Simulation summary

## gaseous TiCl4(NCMe), name: (acetonitrile)tetrachlorotitanium
ωB97M-V//ωB97X-D3(BJ) results
cation energy change on optimisation from the neutral molecule's geometry: -1.08 eV
anion ΔE_relax (neutral geometry → loosely bound fragments): -1.00 eV

## amorphous InGaZnO4 of low density (5.24 g/cm³), O atom (neighbours Zn at 1.90 Å (which has 4 O), In at 2.06 Å (5 O), In at 2.11 Å (4 O); 2.69 Å from the defect) at an O vacancy holding one H (charge 0; as H on metal; the missing O was bonded to 1 In, 1 Ga and 1 Zn; nearest metals Ga at 1.7 Å, Zn at 1.9 Å, Zn at 2.9 Å, In at 3.1 Å and In at 3.6 Å)
r²SCAN results
remark: not checked against measurements; a learned potential made the glass; it may ionize in a larger cell
A_iso(¹⁷O): -94.0 MHz
¹⁷O hyperfine principal value (smallest in magnitude): -85.0 MHz
principal value of A(¹⁷O) with the second-largest magnitude: -86.0 MHz
principal ¹⁷O hyperfine coupling constant of largest magnitude: -112 MHz

## reaction Rh(cod)(Cp)* → Rh(cyclo[CH2CH2CHCHCH2CHCHCH])(Cp)* + H* on Rh(111) precovered with 1.3 (Cp) per nm², 1.57 nm² cell, cod: 1,5-cyclooctadiene
RPBE//rev-vdW-DF2 results
remark: the reactant is unbound in this method, so this means little
forward activation barrier from the adsorbed reactant: 0.78 eV

## Cl2 adsorbed on fluorinated α-Al2O3(0001), with 15.3 bridging F per nm², coverage 0.73 per nm², intact
ωB97M-V//r²SCAN+rVV10 results
remark: not checked against measurements
adsorption energy E_ads (negative = exothermic): -0.19 eV

## wurtzite LiI, 180° domain wall, (11-20) wall plane, (11-20) armchair IDB, ε_xx = ε_yy = +3% with z ∥ c
LDA on r²SCAN+rVV10 geometries results
remark: not checked against measurements
σ_DW: 23.4 mJ/m²
domain-wall migration barrier per unit area: 22.8 mJ/m²

## non-crystalline HfSiO4, reaction Si-O + H2 → Si-H + H-O of one molecule with one Si-O bond, for a representative 1.65 Å bond between the Si under attack (bound to 4 O) and the leaving-group O (bound to 1 Si and 2 Hf, at 95° and 127° to the bond)
transition-state theory on r²SCAN+rVV10 results
remark: not checked against measurements; a learned potential made the glass; other bonds change too; the search is unsure in glasses with a metal; a higher saddle may lie on the way; no tunnelling or back reaction
log₁₀ k (k in s⁻¹, from the reactant complex, 400 °C): -8.9
log10 of the reaction rate per bond in s⁻¹ at 400 °C, in equilibrium with the gas at 1 bar: -13.4
log₁₀ k (k in s⁻¹, from the reactant complex, 900 °C): -0.5
log10 of the reaction rate per bond in s⁻¹ at 900 °C, in equilibrium with the gas at 1 bar: -4.9

## NiPd2Te2 in Ibam, r2SCAN structure, axes c < a < b
r²SCAN results
average carrier speed at the Fermi level: 4.61 ×10⁵ m/s

## single copper adatom on Mo(110) whose surface layer is a quarter Ge
transition-state theory on r²SCAN+rVV10 results
remark: not checked against measurements; the added element's arrangement is assumed; the prefactor is assumed, and may be tenfold off
surface exchange rate per path for the adatom at 25 °C: 1.0 s⁻¹
surface exchange rate per path for the adatom at 100 °C: 290 s⁻¹
surface exchange rate per path for the adatom at 250 °C: 180000 s⁻¹
surface exchange rate per path for the adatom at 400 °C: 6.4e+06 s⁻¹

## single Ti adatom on bare wurtzite ZnO(10-10), allowing chemical reaction with the surface
r²SCAN+rVV10 results
remark: this method missed its lab check; it reacts with the surface, and a lower structure may well be missing
atomic binding energy to the surface, referenced to the atom in vacuum (positive if bound): 6.69 eV

## gas-phase reaction ZnH(SiH3) → ZnH + SiH3
a collision-limit estimate on r²SCAN-D4//PBE0-D3(BJ) results
remark: not checked against measurements
log10 of an upper bound on the high-pressure rate constant in s⁻¹ at 200 °C: -12.5
log10 of an upper bound on the high-pressure rate constant in s⁻¹ at 300 °C: -7.3
log10 of an upper bound on the high-pressure rate constant in s⁻¹ at 400 °C: -3.7

## TiFe in Pm-3m, r2SCAN structure
r²SCAN + Boltzmann transport with a constant mean free path results
remark: this method missed its lab check; the bands' parts of the mean Hall coefficient nearly cancel, so unequal scattering could change even its sign
low-field ordinary Hall constant at 295 K (positive if hole-like): 3.31 ×10⁻¹⁰ m³/C

## P substituting for Si at the Σ5 (310)[001] symmetric tilt grain boundary in fluorite CoSi2, segregant areal density 1.12 nm^-2
PBEsol + Landauer transport results
remark: the same calculation in r2SCAN missed its lab check on pure metals' clean boundaries; a lower structure may exist; may not be converged
Δγ_GB (specific resistance change from the clean GB): 0.080 fΩ m²
ASR (area-specific resistance): 2.31 fΩ m²
1 − T̄ (T̄ = mean electron transmission probability): 65.1 %
specific Landauer conductance (per unit area): 0.2819 ×10¹⁵ S/m²